At the LAK on r²SCAN geometries level, an O atom (bonded to 2 In and 2 Zn at 1.90 to 2.23 Å) in a-InGaZnO<sub>4</sub> (low density, 5.24 g/cc) (defect-free, melt-quenched sample 5) (remark: such values missed their lab check; a learned potential made the glass) shows a ¹⁷O quadrupole coupling C_Q (eQV_zz/h) of 3.96 MHz.
At the r2SCAN level, an O atom (bonded to 3 In at 2.06 to 2.14 Å) in a-In-Zn-O (cation ratio In:Zn = 1:1) (defect-free, melt-quenched sample 2) (remark: such values missed their lab check; a learned potential made the glass) shows a ¹⁷O quadrupole coupling C_Q (eQV_zz/h) of 4.87 MHz and an asymmetry parameter η of the electric field gradient tensor of 0.56.
According to r²SCAN with semicore states, an O atom (bonded to 2 In and 2 Ga at 1.88 to 2.40 Å) in a-In-Ga-O (cation ratio In:Ga = 1:1) (defect-free, melt-quenched sample 4) (remark: such values missed their lab check; a learned potential made the glass) has a ¹⁷O quadrupole coupling C_Q (eQV_zz/h) of -2.10 MHz.
At the LAK on r²SCAN geometries level, an O atom (bonded to 2 In and 1 Zn; 2.73 Å from the defect) at an O vacancy holding one H (charge +1; as H on metal; the missing O was bonded to 3 In and 1 Zn; nearest metals In at 2.0 Å, In at 2.2 Å, Zn at 2.3 Å, In at 2.4 Å and Zn at 3.2 Å) in non-crystalline In–Ga–Zn oxide with [In]:[Ga]:[Zn] = 4:1:1 (remark: such values missed their lab check; a learned potential made the glass) shows a ¹⁷O quadrupole coupling C_Q (eQV_zz/h) of 4.79 MHz.
At the r2SCAN level, an O atom (bonded to 3 In at 2.03 to 2.11 Å) in non-crystalline In–Ga–Zn oxide with [In]:[Ga]:[Zn] = 5:1:3 (defect-free, melt-quenched sample 4) (remark: such values missed their lab check; a learned potential made the glass) shows a ¹⁷O quadrupole coupling C_Q (eQV_zz/h) of 5.86 MHz and an asymmetry parameter η of the electric field gradient tensor of 0.68.
At the HSE06 on r²SCAN geometries level, an O atom (bonded to 2 In and 1 Ga at 1.86 to 2.15 Å) in a-In-Ga-O (cation ratio In:Ga = 3:1) (defect-free, melt-quenched sample 4) (remark: such values missed their lab check; a learned potential made the glass) shows a ¹⁷O quadrupole coupling C_Q (eQV_zz/h) of 5.44 MHz.
At the HSE06 on r²SCAN geometries level, an O atom (bonded to 1 In, 1 Ga and 2 Zn at 1.87 to 2.31 Å) in non-crystalline In–Ga–Zn oxide with [In]:[Ga]:[Zn] = 4:2:3 (defect-free, melt-quenched sample 4) (remark: such values missed their lab check; a learned potential made the glass) shows a ¹⁷O quadrupole coupling C_Q (eQV_zz/h) of 3.04 MHz.
At the r2SCAN level, an O atom (bonded to 3 In at 2.09 to 2.14 Å) in amorphous In-Ga-Zn oxide (In:Ga:Zn = 2:1:1) (defect-free, quenched sample 6) (remark: such values missed their lab check; a learned potential made the glass) shows a ¹⁷O quadrupole coupling C_Q (eQV_zz/h) of 3.85 MHz and an asymmetry parameter η of the electric field gradient tensor of 0.35.
At the r2SCAN level, an O atom (bonded to 1 Ga and 2 Zn; 2.75 Å from the defect) at an O vacancy (charge +2; the missing O was bonded to 1 In and 3 Zn; nearest metals In at 2.1 Å, Zn at 2.3 Å, Zn at 2.5 Å, Zn at 2.8 Å and Ga at 3.4 Å) in amorphous In-Ga-Zn oxide (In:Ga:Zn = 1:1:2) (remark: such values missed their lab check; a learned potential made the glass) shows a ¹⁷O quadrupole coupling C_Q (eQV_zz/h) of 4.92 MHz and an asymmetry parameter η of the electric field gradient tensor of 0.49.
According to r²SCAN with semicore states, an O atom (bonded to 1 In, 1 Ga and 1 Zn at 1.80 to 2.11 Å) in non-crystalline In–Ga–Zn oxide with [In]:[Ga]:[Zn] = 1:3:2 (defect-free, melt-quenched sample 3) (remark: such values missed their lab check; a learned potential made the glass) has a ¹⁷O quadrupole coupling C_Q (eQV_zz/h) of 5.17 MHz.
At the LAK on r²SCAN geometries level, an O atom (bonded to 1 In, 1 Ga and 2 Zn; 3.12 Å from the defect) at an O vacancy holding two H (charge 0; as two H on metals; the missing O was bonded to 1 In, 1 Ga and 2 Zn; nearest metals Zn at 1.9 Å, Ga at 1.9 Å, Zn at 2.2 Å, In at 2.8 Å and Ga at 3.4 Å) in non-crystalline In–Ga–Zn oxide with [In]:[Ga]:[Zn] = 3:1:2 (remark: such values missed their lab check; a learned potential made the glass) shows a ¹⁷O quadrupole coupling C_Q (eQV_zz/h) of -2.63 MHz.
According to LAK on r²SCAN geometries, an O atom (bonded to 3 Ga; 3.82 Å from the defect) at an O vacancy holding one H (charge -1; as H on metal; the missing O was bonded to 4 Ga; nearest metals Ga at 1.2 Å, Ga at 1.5 Å, Ga at 3.2 Å, Ga at 3.4 Å and Ga at 3.4 Å) in a-Ga<sub>2</sub>O<sub>3</sub> (remark: such values missed their lab check; a learned potential made the glass; metals trap two of the electrons, and in HSE06 such forms are almost never as stable as charge +1) has a ¹⁷O quadrupole coupling C_Q (eQV_zz/h) of 5.31 MHz.
According to r2SCAN, an O atom (bonded to 3 In and 1 Ga at 1.93 to 2.35 Å) (the lower in coupling of 2 such) in non-crystalline In–Ga–Zn oxide with [In]:[Ga]:[Zn] = 3:1:1 (defect-free, melt-quenched sample 2) (remark: such values missed their lab check; a learned potential made the glass) has a ¹⁷O quadrupole coupling C_Q (eQV_zz/h) of -3.20 MHz and an asymmetry parameter η of the electric field gradient tensor of 0.41.
At the HSE06 on r²SCAN geometries level, an O atom (bonded to 1 In and 3 Zn; 2.99 Å from the defect) at an O vacancy holding one H (charge -1; as H on metal; the missing O was bonded to 1 In, 1 Ga and 2 Zn; nearest metals Zn at 2.0 Å, In at 2.1 Å, Zn at 2.3 Å, Ga at 2.4 Å and Zn at 2.9 Å) in non-crystalline In–Ga–Zn oxide with [In]:[Ga]:[Zn] = 5:1:6 (remark: such values missed their lab check; a learned potential made the glass; it may ionize in a larger cell; metals trap two of the electrons, and in HSE06 such forms are almost never as stable as charge +1) shows a ¹⁷O quadrupole coupling C_Q (eQV_zz/h) of 4.09 MHz.
According to r2SCAN, an O atom (bonded to 2 In and 2 Zn at 1.90 to 2.29 Å) in non-crystalline In–Ga–Zn oxide with [In]:[Ga]:[Zn] = 2:1:2 (defect-free, melt-quenched sample 1) (remark: such values missed their lab check; a learned potential made the glass) has a ¹⁷O quadrupole coupling C_Q (eQV_zz/h) of 2.06 MHz and an asymmetry parameter η of the electric field gradient tensor of 0.81.
At the r²SCAN with semicore states level, an O atom (bonded to 1 Ga and 2 Zn at 1.83 to 1.97 Å) in non-crystalline In–Ga–Zn oxide with [In]:[Ga]:[Zn] = 1:3:6 (defect-free, melt-quenched sample 1) (remark: such values missed their lab check; a learned potential made the glass) shows a ¹⁷O quadrupole coupling C_Q (eQV_zz/h) of 5.14 MHz.
At the HSE06 on r²SCAN geometries level, an O atom (neighbours Zn at 1.98 Å (which has 4 O), Zn at 1.99 Å (4 O), Zn at 2.06 Å (3 O), In at 2.10 Å (5 O); 2.74 Å from the defect) at an O vacancy (charge 0; the missing O was bonded to 2 In and 2 Zn; nearest metals Zn at 1.6 Å, Zn at 1.8 Å, In at 1.9 Å, In at 2.8 Å and Zn at 2.9 Å) in a-In-Zn-O (cation ratio In:Zn = 1:3) (remark: such values missed their lab check; a learned potential made the glass; the sign means little, as η is near 1) shows a ¹⁷O quadrupole coupling C_Q (eQV_zz/h) of 1.00 MHz and an asymmetry parameter η of the electric field gradient tensor of 0.69.
According to r2SCAN, an O atom (bonded to 3 In and 1 Ga at 1.94 to 2.34 Å) in a-In-Ga-O (cation ratio In:Ga = 2:1) (defect-free, melt-quenched sample 1) (remark: such values missed their lab check; a learned potential made the glass) has a ¹⁷O quadrupole coupling C_Q (eQV_zz/h) of 2.55 MHz and an asymmetry parameter η of the electric field gradient tensor of 0.31.